[MACE-MPA-0 (machine-learned potential)] orthorhombic NiPdPtFe₅ (space group #38): heat of formation = 0.0 eV atom⁻¹
[r²SCAN] tetragonal Ag₃Ni₁₂Pd (space group #123) (remark: doubtful: it includes the strain energy of another functional's geometry): heat of formation = 0.2 eV atom⁻¹
[MACE-MPA-0 (machine-learned potential)] Ti5Ni4Al (space group P4/mmm): polycrystalline shear modulus in the Voigt-Reuss-Hill approximation = 35.62 GPa, modulus of elasticity (Hill average) = 98.26 GPa, second-order elastic constant C11 = 154.8 GPa, second-order elastic constant C12 = 110.4 GPa, second-order elastic constant C13 = 133.5 GPa, second-order elastic constant C33 = 185.4 GPa
[HSE06] orthorhombic Al₅Sb₃Se₃ (space group #25), +1.6% uniaxial strain along [010]: maximum first-shell Se–neighbour separation r_max = 2.513 Å, mean strain normal to the load axis = -0.340 %
[HSE06+D3] triclinic C₆H₁₂Se₂ (space group #2), at 1 GPa: electron band mass = 2.25 m_0
[r2SCAN-L] tetragonal Pd₆MnTa (space group #123) (remark: doubtful: it includes the strain energy of another functional's geometry): heat of formation = -0.4 eV atom⁻¹
[PET-OMAD-S+D3(BJ) (machine-learned potential)] tetragonal ZnCaSiGeN₄ (space group #82), -1% biaxial strain in the (001) plane: energy relative to the unstrained structure = 0.688 meV per atom, avg. in-plane stress (+ = tension) = -0.962 GPa
[PBEsol] tetragonal In₃Nb₄ (space group #139): theoretical E_gap = 0.0 eV
[LDA] tetragonal SnRuSr₂O₆ (space group #123): theoretical E_gap = 0.0 eV
[SevenNet-0 (machine-learned potential)] tetragonal PbZrSr₂O₆ (space group #87) (remark: without LO-TO splitting): highest Γ-point phonon frequency = 706 cm^-1
[rev-vdW-DF2] trigonal Hf₃SSe₂Te₃ (space group #156): atomic volume = 27 A^3/atom
[PBEsol] Co4Ni (space group Immm), +1% biaxial strain in the (100) plane: net spin moment = 1.4 μB per atom
[GW (G0W0 from LDA)] hexagonal BiSeBr (bismuth selenobromide) (space group #186): theoretical E_gap = 1.9 eV [lab value: BiSeBr (Pnma): optical gap = 1.54 eV (light polarised E perpendicular to c)]
[PBEsol] monoclinic CuSnSrSe₃ (space group #11) (remark: doubtful: the average over energy may be far from the value at the Fermi level itself, and can even change the other way): density of states N(E) averaged over approximately E_F ± 0.4 eV = 0.434 states/eV per atom
[r²SCAN] rhombohedral Al₅In₂P₃As₄ (space group #160), at 2 GPa: electron band mass = 0.33 m_0
[HSE06] orthorhombic Al₅NbTi₆ (space group #65), +1.6% biaxial strain in the (010) plane: atomic volume = 17 A^3/atom
[HSE06] monoclinic BiMn₂Na₃O₆ (space group #5), +2.25% biaxial strain in the (001) plane, other dimensions held: theoretical minimum direct band gap = 2.408 eV, largest on-site spin moment = 3.773 μ_B
[PET-MAD-S 1.6 (machine-learned potential)] Ta7W (space group Cmmm), -2% uniaxial strain along [100]: atomic volume = 18 A^3/atom
[PET-OMat-S (machine-learned potential)] Ta2NbMo3 (space group I4/mmm), I4/mmm order with 67% unlike pairs: incompressibility = 219 GPa
[r2SCAN+rVV10] Hf2CoCu3Al2 (space group P3m1), -0.8% uniaxial strain along [11-20]: atomic volume = 15 A^3/atom
[r²SCAN] monoclinic BiNbO₄ (bismuth niobate) (space group #13): incompressibility = 132 GPa
[optPBE-vdW] hexagonal CuCa (space group #194): heat of formation = -0.2 eV atom⁻¹
[r2SCAN-L] Pt2Al3 (space group P63/mmc), at 6 GPa: density of states N(E) averaged over approximately E_F ± 0.2 eV = 0.397 states/eV per atom
[HSE06] coesite (SiO2) (space group C2/c): theoretical E_gap = 7.7 eV [lab value: SiO2 (quartz, P3121): band gap = 9.0 eV (approximate)]